- AgO (P4_2/mmc), structure optimized with r2SCAN: PBEsol + Boltzmann transport with a constant mean free path (remark: the same calculation in r2SCAN missed its lab check) ordinary weak-field Hall coefficient at 295 K (negative if electron-like) (field along a) -1.87 ×10⁻¹⁰ m³/C, ordinary weak-field Hall coefficient at 295 K (negative if electron-like) (field along c) 1.05 ×10⁻¹⁰ m³/C, ordinary weak-field Hall coefficient at 295 K (negative if electron-like) (averaged over directions) -0.897 ×10⁻¹⁰ m³/C
- La2RhSi3 (P6/mmm), r2SCAN structure: r²SCAN+SOC + Boltzmann transport with a constant mean free path (remark: the same calculation in r2SCAN missed its lab check) ordinary weak-field Hall coefficient at 295 K (negative if electron-like) (field along a) -2.08 ×10⁻¹⁰ m³/C, ordinary weak-field Hall coefficient at 295 K (negative if electron-like) (field along c) 23.2 ×10⁻¹⁰ m³/C, ordinary weak-field Hall coefficient at 295 K (negative if electron-like) (averaged over directions) 6.34 ×10⁻¹⁰ m³/C
- La3Pd4 (R-3), structure optimized with r2SCAN: LAK + Boltzmann transport with a constant relaxation time (remark: the same calculation in r2SCAN missed its lab check on Hall coefficients for a constant mean free path; the mean Hall coefficient's sign depends on the scattering that is assumed; so anisotropic that a polycrystal's value can lie far from the mean) ordinary weak-field Hall coefficient at 295 K (negative if electron-like) (field along a) 1.13 ×10⁻¹⁰ m³/C, ordinary weak-field Hall coefficient at 295 K (negative if electron-like) (field along c) 5.88 ×10⁻¹⁰ m³/C, ordinary weak-field Hall coefficient at 295 K (negative if electron-like) (averaged over directions) 2.71 ×10⁻¹⁰ m³/C
- Ti2Cu (I4/mmm): RPBE + Boltzmann transport with electron-phonon scattering (remark: the same calculation in r2SCAN missed its lab check on Hall coefficients for a constant mean free path) ordinary weak-field Hall coefficient at 295 K (negative if electron-like) (field along a) 7.41 ×10⁻¹⁰ m³/C, ordinary weak-field Hall coefficient at 295 K (negative if electron-like) (field along c) 1.05 ×10⁻¹⁰ m³/C, ordinary weak-field Hall coefficient at 295 K (negative if electron-like) (averaged over directions) 5.29 ×10⁻¹⁰ m³/C, phonon-limited Hall mobility at 295 K (from the means over directions) 21 cm²/(V s)
- Heusler Pd2ScAl (Fm-3m), structure optimized with r2SCAN: r²SCAN + Boltzmann transport with a constant relaxation time (remark: this method missed its lab check on Hall coefficients for a constant mean free path; the lattice has imaginary phonons at 295 K in one or more functionals) ordinary weak-field Hall coefficient at 295 K (negative if electron-like) 0.637 ×10⁻¹⁰ m³/C
- LiPt (P-6m2), structure optimized with r2SCAN: r²SCAN + Boltzmann transport with a constant mean free path (remark: this method missed its lab check; the mean Hall coefficient's sign depends on the scattering that is assumed; so anisotropic that a polycrystal's value can lie far from the mean) ordinary weak-field Hall coefficient at 295 K (negative if electron-like) (field along a) -1.63 ×10⁻¹⁰ m³/C, ordinary weak-field Hall coefficient at 295 K (negative if electron-like) (field along c) 1.14 ×10⁻¹⁰ m³/C, ordinary weak-field Hall coefficient at 295 K (negative if electron-like) (averaged over directions) -0.707 ×10⁻¹⁰ m³/C
- Ca5Pt3 (I4/mcm), structure optimized with r2SCAN: r²SCAN + Boltzmann transport with a constant relaxation time (remark: this method missed its lab check on Hall coefficients for a constant mean free path) ordinary weak-field Hall coefficient at 295 K (negative if electron-like) (field along a) 2.81 ×10⁻¹⁰ m³/C, ordinary weak-field Hall coefficient at 295 K (negative if electron-like) (field along c) 2.49 ×10⁻¹⁰ m³/C, ordinary weak-field Hall coefficient at 295 K (negative if electron-like) (averaged over directions) 2.70 ×10⁻¹⁰ m³/C
- RbAu4In6 (P-6m2), r2SCAN structure: r²SCAN+SOC + Boltzmann transport with a constant relaxation time (remark: the same calculation in r2SCAN missed its lab check on Hall coefficients for a constant mean free path) ordinary weak-field Hall coefficient at 295 K (negative if electron-like) (field along a) 1.90 ×10⁻¹⁰ m³/C, ordinary weak-field Hall coefficient at 295 K (negative if electron-like) (field along c) 6.21 ×10⁻¹⁰ m³/C, ordinary weak-field Hall coefficient at 295 K (negative if electron-like) (averaged over directions) 3.34 ×10⁻¹⁰ m³/C
- Zr3AlN (Cmcm), r2SCAN-relaxed structure, a < c < b: LAK + Boltzmann transport with a constant mean free path (remark: the same calculation in r2SCAN missed its lab check; so anisotropic that a polycrystal's value can lie far from the mean) ordinary weak-field Hall coefficient at 295 K (negative if electron-like) (field along a) 16.0 ×10⁻¹⁰ m³/C, ordinary weak-field Hall coefficient at 295 K (negative if electron-like) (field along b) 1.28 ×10⁻¹⁰ m³/C, ordinary weak-field Hall coefficient at 295 K (negative if electron-like) (field along c) -1.04 ×10⁻¹⁰ m³/C, ordinary weak-field Hall coefficient at 295 K (negative if electron-like) (averaged over directions) 5.41 ×10⁻¹⁰ m³/C
- Sr2Bi3 (Pnna), r2SCAN structure, axes c < b < a: PBEsol + Boltzmann transport with a constant mean free path (remark: the same calculation in r2SCAN missed its lab check; without dispersion, so weakly bound layers or chains may lie too far apart; so anisotropic that a polycrystal's value can lie far from the mean) ordinary weak-field Hall coefficient at 295 K (negative if electron-like) (field along a) 2.24 ×10⁻¹⁰ m³/C, ordinary weak-field Hall coefficient at 295 K (negative if electron-like) (field along b) -13.2 ×10⁻¹⁰ m³/C, ordinary weak-field Hall coefficient at 295 K (negative if electron-like) (field along c) -11.8 ×10⁻¹⁰ m³/C, ordinary weak-field Hall coefficient at 295 K (negative if electron-like) (averaged over directions) -7.60 ×10⁻¹⁰ m³/C
- LiCa2Si3 (Pnnm), structure optimized with r2SCAN, axes chosen so that b > a > c: LAK + Boltzmann transport with a constant relaxation time (remark: the same calculation in r2SCAN missed its lab check on Hall coefficients for a constant mean free path; so anisotropic that a polycrystal's value can lie far from the mean; numerically unsure, as it hardly conducts in one direction) ordinary weak-field Hall coefficient at 295 K (negative if electron-like) (field along a) 5.88 ×10⁻¹⁰ m³/C, ordinary weak-field Hall coefficient at 295 K (negative if electron-like) (field along b) 11.2 ×10⁻¹⁰ m³/C, ordinary weak-field Hall coefficient at 295 K (negative if electron-like) (field along c) 18.2 ×10⁻¹⁰ m³/C, ordinary weak-field Hall coefficient at 295 K (negative if electron-like) (averaged over directions) 11.8 ×10⁻¹⁰ m³/C
- SrPdIn2 (Cmcm), r2SCAN-relaxed structure, a < c < b: r²SCAN+SOC + Boltzmann transport with a constant mean free path (remark: the same calculation in r2SCAN missed its lab check) ordinary weak-field Hall coefficient at 295 K (negative if electron-like) (field along a) -2.39 ×10⁻¹⁰ m³/C, ordinary weak-field Hall coefficient at 295 K (negative if electron-like) (field along b) 4.50 ×10⁻¹⁰ m³/C, ordinary weak-field Hall coefficient at 295 K (negative if electron-like) (field along c) 1.32 ×10⁻¹⁰ m³/C, ordinary weak-field Hall coefficient at 295 K (negative if electron-like) (averaged over directions) 1.14 ×10⁻¹⁰ m³/C
- La3Os (Pnma), structure optimized with r2SCAN, axes chosen so that b > a > c: PBEsol + Boltzmann transport with a constant mean free path (remark: the same calculation in r2SCAN missed its lab check) ordinary weak-field Hall coefficient at 295 K (negative if electron-like) (field along a) -7.17 ×10⁻¹⁰ m³/C, ordinary weak-field Hall coefficient at 295 K (negative if electron-like) (field along b) -5.28 ×10⁻¹⁰ m³/C, ordinary weak-field Hall coefficient at 295 K (negative if electron-like) (field along c) -5.70 ×10⁻¹⁰ m³/C, ordinary weak-field Hall coefficient at 295 K (negative if electron-like) (averaged over directions) -6.05 ×10⁻¹⁰ m³/C
- YRe4Si2 (P42/mnm), r2SCAN structure: r²SCAN+SOC + Boltzmann transport with a constant relaxation time (remark: the same calculation in r2SCAN missed its lab check on Hall coefficients for a constant mean free path; so anisotropic that a polycrystal's value can lie far from the mean) ordinary weak-field Hall coefficient at 295 K (negative if electron-like) (field along a) 1.32 ×10⁻¹⁰ m³/C, ordinary weak-field Hall coefficient at 295 K (negative if electron-like) (field along c) -0.871 ×10⁻¹⁰ m³/C, ordinary weak-field Hall coefficient at 295 K (negative if electron-like) (averaged over directions) 0.593 ×10⁻¹⁰ m³/C
- PdSn4 (Ccce), structure optimized with r2SCAN, axes chosen so that b > a > c: HSE06 + Boltzmann transport with a constant relaxation time (remark: the same calculation in r2SCAN missed its lab check on Hall coefficients for a constant mean free path; the mean Hall coefficient's sign depends on the scattering that is assumed) ordinary weak-field Hall coefficient at 295 K (negative if electron-like) (field along a) 1.83 ×10⁻¹⁰ m³/C, ordinary weak-field Hall coefficient at 295 K (negative if electron-like) (field along b) 1.46 ×10⁻¹⁰ m³/C, ordinary weak-field Hall coefficient at 295 K (negative if electron-like) (field along c) 1.70 ×10⁻¹⁰ m³/C, ordinary weak-field Hall coefficient at 295 K (negative if electron-like) (averaged over directions) 1.66 ×10⁻¹⁰ m³/C
- Lu2ReC2 (Pnma), at the r2SCAN equilibrium geometry, lattice constants ordered b < a < c: r²SCAN+SOC + Boltzmann transport with a constant mean free path (remark: the same calculation in r2SCAN missed its lab check) ordinary weak-field Hall coefficient at 295 K (negative if electron-like) (field along a) -2.54 ×10⁻¹⁰ m³/C, ordinary weak-field Hall coefficient at 295 K (negative if electron-like) (field along b) 14.9 ×10⁻¹⁰ m³/C, ordinary weak-field Hall coefficient at 295 K (negative if electron-like) (field along c) -0.847 ×10⁻¹⁰ m³/C, ordinary weak-field Hall coefficient at 295 K (negative if electron-like) (averaged over directions) 3.82 ×10⁻¹⁰ m³/C